- NiFeO4H (Pc, #7): r2SCAN+rVV10 bulk modulus B 202 GPa
- Pt3Ni3GeSi2 (P-62m, #189): r²SCAN bulk modulus B 216 GPa
- NaH2AsO4 (P2_1/c, #14): r2SCAN+rVV10 bulk modulus B 106 GPa
- AlBeY (P6_3/mmc, #194): r²SCAN bulk modulus B 77 GPa
- Be2CuIr (Fm-3m, #225): r²SCAN bulk modulus B 208 GPa
- CuCsBrCl2 (I4/mcm, #140): r2SCAN+rVV10 bulk modulus B 23 GPa
- Cs3As5O9 (P31m): r²SCAN bulk modulus B 17 GPa
- A15 IrNb3: r²SCAN bulk modulus B 234 GPa
- gamma-LiBO2: r²SCAN bulk modulus B 172 GPa
- Ni2ZrHf3 (Fmm2, #42): GGA-PBE bulk modulus B 129 GPa
- GaHgLa (P6_3mc, #186): r²SCAN bulk modulus B 67 GPa
- NiLuC2 (P4/nmm, #129): r²SCAN bulk modulus B 192 GPa
- LiSi (I4_1/a, #88): GGA-PBE bulk modulus B 52 GPa
- W2V2Ta (I4/mmm, #139): r²SCAN bulk modulus B 241 GPa
- Mo3Sn2O8 (Cm, #8): r2SCAN+rVV10 bulk modulus B 49 GPa
- OsIrB2 (Imm2): r²SCAN bulk modulus B 350 GPa